## Ga$_{4}$GeSb$_{2}$Te(102) (I$\bar{4}$2m)
band alignment (HSE06, as a correction to r²SCAN+rVV10) results
remark: about 0.3 eV less on a face of like energy
HSE06 driving force for photocatalytic H₂ evolution at pH 7: 0.19 eV

## BaCdS$_{2}$ (barium cadmium sulfide) (Pnma), (001) face
band alignment (HSE06, as a correction to r²SCAN+rVV10) results
remark: about 1.6 eV more on a face of like energy
HSE06 driving force for photocatalytic H₂ evolution at pH 7: 0.21 eV

## zincblende BePo(110) (F$\bar{4}$3m)
band alignment (HSE06, as a correction to r²SCAN+rVV10) results
HSE06 driving force for photocatalytic H₂ evolution at pH 7: 1.20 eV
E(O₂/H₂O) − E$_{V}$ (HSE06, pH 7): -0.23 eV
HSE06 limiting driving force for water splitting at pH 7 on the most stable surface: -0.23 eV

## Zn2SnGeP4 (I-4), (110) surface
band alignment (HSE06, as a correction to r²SCAN+rVV10) results
remark: about 0.4 eV more on a face of like energy
HSE06 driving force for photocatalytic H₂ evolution at pH 7: 0.28 eV

## AlCu$_{2}$BSe$_{4}$(101) (I$\bar{4}$)
band alignment (HSE06, as a correction to r²SCAN+rVV10) results
HSE06 driving force for photocatalytic H₂ evolution at pH 7: 0.91 eV
E(O₂/H₂O) − E$_{V}$ (HSE06, pH 7): 0.50 eV
HSE06 limiting driving force for water splitting at pH 7 on the most stable surface: 0.50 eV

## GaAs (gallium arsenide), (110) face
band alignment (HSE06, as a correction to r²SCAN+rVV10) results
HSE06 driving force for photocatalytic H₂ evolution at pH 7: 0.19 eV
E(O₂/H₂O) − E$_{V}$ (HSE06, pH 7): 0.03 eV
HSE06 limiting driving force for water splitting at pH 7 on the most stable surface: 0.03 eV

## tetradymite-type Sb2Te2Se (R-3m), (0001) surface
band alignment (HSE06, as a correction to r²SCAN+rVV10) results
HSE06 driving force for photocatalytic H₂ evolution at pH 7: -0.16 eV
E(O₂/H₂O) − E$_{V}$ (HSE06, pH 7): -0.77 eV
HSE06 limiting driving force for water splitting at pH 7 on the most stable surface: -0.77 eV

## Zn$_{4}$TeSe$_{3}$(110) (P$\bar{4}$3m)
band alignment (HSE06, as a correction to r²SCAN+rVV10) results
HSE06 driving force for photocatalytic H₂ evolution at pH 7: 0.17 eV
E(O₂/H₂O) − E$_{V}$ (HSE06, pH 7): 0.77 eV
HSE06 limiting driving force for water splitting at pH 7 on the most stable surface: 0.17 eV